Simulation summary

| Formula | Symmetry | Case | Functional | Remark | Result |
|---|---|---|---|---|---|
| TiN (titanium nitride) | Fm-3m | V_Ti–B complex, B neighboring 3 N, incl. Ti vacancy formation, μ_B from B2H6 with H2 as product, μ_Ti from pure Ti | DFT-r2SCAN | not checked against measurements | dissolution energy neglecting zero-point vibrations 4.60 eV; dissolution energy including zero-point vibrational energy 4.30 eV |
| an isolated pair of neutral C and Au atoms | - | lowest electronic state found, head-on collision, by centre-of-mass energy | scalar-relativistic CCSD(T) | not checked against measurements | distance of closest approach at 1000 eV 0.4527 angstrom; distance of closest approach at 3000 eV 0.3009 angstrom |
| bare Ru(0001) | - | reaction Ti(NMe2)4 → Ti(NMe2)3* + NMe2* (Ti(NMe2)4 = tetrakis(dimethylamido)titanium) at a full inhibitor layer of acetic acid (bound by AcOH → C2H3O2* + ½ H2; 7.6 per nm²), less one molecule per cell,, 1.57 nm² cell, gas at 10 Pa | transition-state theory on rev-vdW-DF2//r2SCAN+rVV10 | not checked against measurements; a surface atom is drawn up, over an unknown barrier; from a constrained structure, not a true saddle; with estimated vibrations | log10(k/s⁻¹) from the adsorbed state at 250 °C -52.3 |
| dissociative ionization of gaseous Mn(O2CH) by electron impact yielding Mn⁺ + O2CH + 2 e⁻ | - | - | CCSD(T)//ωB97X-D3(BJ) | not checked against measurements | thermochemical threshold at 0 K 11.35 eV |
| C2H3⁺ formation from gas-phase C2H4 (e⁻ + C2H4 → C2H3⁺ + H + 2e⁻) | - | parent molecule: ethylene | ωB97M-V//ωB97X-D3(BJ) | - | thermochemical threshold at 0 K 13.15 eV |
| aqueous-phase scission of the silicon–germanium bond in SiH2(OH)-Ge(SiH3)3 (a molecular model for SiGe) by the F⁻ ion | - | 3 extra explicit H2O, [etchant] = 1 M, associative pathway | B3LYP-D4/C-PCM | this method missed its lab check; ωB97M-V's barriers for Ge and SiGe are far above those from measured etch rates | Gibbs free energy rise ΔG (25 °C, between the two barrier-defining points of ωB97M-V) 72.3 kJ mol⁻¹ |
| OH-terminated SiO2(101) (α-cristobalite, single silanols, 4.9 OH nm⁻²) | - | etch step (*O)Si(OH)3 + H2O(g) → *OH + Si(OH)4(g) (H2O breaking the last Si-O back bond, with a neighbouring group of the surface as the proton's relay; once the site has reacted with 2 H2O), A_cell = 1.63 nm² | r2SCAN+rVV10 | - | highest occupied level of the slab relative to the vacuum level before reaction -8.26 eV; slab LUMO energy vs. vacuum before the reaction step -1.62 eV; change in outward dipole moment per cell from the initial surface to the transition state 0.08 e Å |
| GaN (gallium nitride) | - | point defect Cr(i) | r2SCAN with HSE06 band edges | a lower state may be missing; less sure for a partly filled d or f shell; an unsure finite-size correction; the host's gap may be too narrow | ε(2+/3+) − Ev 1.63 eV; Ec − ε(2+/3+) 1.58 eV |
| Si2H6(ads) → 2 SiH3(ads) on Cu(111) | - | - | rev-vdW-DF2 | this method missed its lab check; it probably has a faster way to split | Ea,app (from the gas-phase reactant) -0.91 eV |
| CrH⁺ formation from gas-phase CrH2 (e⁻ + CrH2 → CrH⁺ + H + 2e⁻) | - | - | PBE0-D3(BJ)//ωB97X-D3(BJ) | not checked against measurements | thermochemical threshold at 0 K 9.70 eV |
| gaseous Al(OH)3 | - | name: trihydroxoaluminium | ωB97M-V//ωB97X-D3(BJ) | - | ΔE_relax (cation, neutral geometry → cation geometry) -0.87 eV |
| amorphous Al2O3 with 7.2 OH per nm² | - | reaction PCl3 → PCl2* + Cl*, 1.11 nm² cell | ωB97M-V//r2SCAN+rVV10 | r2SCAN+rVV10 missed its lab check on barriers; a lower path may exist; includes a surface proton's move; one patch of a glass that a learned potential made; the slab has a lower form | ETS − EIS, with the adsorbed state as initial state (IS) 1.24 eV |
| Pt | Fm-3m | free-standing 2.94 nm thick (111) film, 13 atomic layers | DFT-PBEsol | - | density of states at the Fermi level 2.13 states/(eV atom) |
| an O vacancy in amorphous In-Zn oxide (In:Zn = 5:1) | - | 174-atom sample no. 3, Fermi level at the conduction band minimum, against ½O2 | HISS | a learned potential made the glass; not checked against measurements; corrected for the glass's own relaxation | E_f + Em (lowest formation energy, long-range migration barrier), q = +2 3.50 eV |
| amorphous Si3N4 film surface with NH2 and NH site densities of 4.3 and 4.3 nm⁻², respectively | - | reaction [C5H7O2]* + Hf(OtBu)4 → OtBu* + [C5H7O2]Hf(OtBu)3 (Hf(OtBu)4 = tetrakis(tert-butoxo)hafnium) at a full inhibitor layer of acetylacetone (enol) (bound by Hacac + NH2* → C5H7O2* + NH3; 3.4 per nm²), less one molecule per cell,, in-plane cell area 1.16 nm² | HSE06-D3(BJ)//r2SCAN+rVV10 | not checked against measurements; from a constrained structure, not a true saddle; its edge-sharing tetrahedra may be unusually reactive; one patch of a glass that a learned potential made; the slab has a lower form | apparent barrier (transition state vs. separated reactants) 3.99 eV |
| electron-attachment-induced ligand dissociation of gaseous SnF4(thf) into SnF4⁻ and THF | - | thf: tetrahydrofuran | PBE0-D3(BJ)//ωB97X-D3(BJ) | not checked against measurements | thermochemical threshold at 0 K -1.51 eV |
| gas-phase dissociative ionization e⁻ + MoCl3(OtBu) → MoCl3⁺ + OtBu + 2 e⁻ | - | - | PBE0-D3(BJ)//ωB97X-D3(BJ) | not checked against measurements | thermochemical threshold at 0 K 12.38 eV |
| AlN(10-10), with one OH on each top Al and one H on each top N, after adsorbing 2.2 HCl per nm² | - | reaction HCl(g) → HCl(surface, split or whole), 0.93 nm² slab cell | rev-vdW-DF2//r2SCAN+rVV10 | not checked against measurements; a rebuilt layer, which a real surface needn't reach; the starting surface has a lower form | mean reaction energy between zero coverage and this coverage -1.04 eV; average reaction energy from 1.1 per nm² to this coverage -1.38 eV |
| interstitial H in amorphous In-Zn oxide (In:Zn = 1:1) | - | 162-atom sample no. 1, Fermi level at the conduction band minimum, against ½H2 | DD-PBE0 | a learned potential made the glass; the activation energy is too high, to judge by measurements | E_f + Em (lowest formation energy, long-range migration barrier), q = +1 0.27 eV |
| ordered Ga0.125Al0.875N | Cm | point defect Mo(Al), alloy with ordered site occupancy, 4b crystallographic site with 4 adjacent nitrogen atoms, 1.89 Å away on average | DFT-r2SCAN | - | nearest-neighbour Mo–N distance, charge state -2 2.14 angstrom; off-centre displacement of the Mo atom at charge -2 0.25 angstrom |
| amorphous In-Ga-Zn oxide (In:Ga:Zn = 4:1:1) | - | O atom (bonded to 2 In, 1 Ga and 1 Zn; 2.83 Å from the defect) at an O vacancy (charge 0; the missing O was bonded to 2 In and 2 Ga; nearest metals Ga at 1.5 Å, Ga at 1.7 Å, In at 2.3 Å, In at 2.4 Å and Ga at 3.4 Å) | LAK on r2SCAN geometries | such values missed their lab check; a learned potential made the glass; the structure isn't a minimum in HSE06 | oxygen-17 quadrupolar coupling C_Q -1.76 MHz |
| the gas-phase reaction Ni(EtCp)2 + HF → Ni(EtCp)F + EtCpH | - | - | PBE0-D3(BJ) | not checked against measurements; the saddle lies below the separated products; the barrier from the reactants' complex may be much higher | one-step enthalpic barrier at 298 K, measured from the isolated reactants 47.5 kJ mol⁻¹; ΔS^‡ of the elementary step at 298 K and 1 bar, vs. separated reactants -142 J/(mol K) |
| aqueous conversion of [Ce(OH)3(H2O)4]⁺ (pentagonal bipyramidal, singlet) to [CeO(OH)(H2O)4]⁺ (octahedral, singlet) | - | balancing H2O in the liquid state | ωB97M-V/SMD//B3LYP-D4 with no outer waters | not checked against measurements | ΔG°(25 °C) -0.7 kJ mol⁻¹ |
| LaF3 surface with (0001) orientation | - | top La atom (originally bonded to 9 F) carrying 1 acac (the surface has 1 F fewer), 1.33 nm² slab cell | r2SCAN+rVV10 | - | atomic charge of La from Bader analysis 2.37 e; combined Bader charge of the ligands -0.72 e; distance the La atom is displaced outwards -0.05 angstrom; shortest lanthanum–surface bond length 2.39 angstrom; number of surface atoms still bonded to the La atom 8 |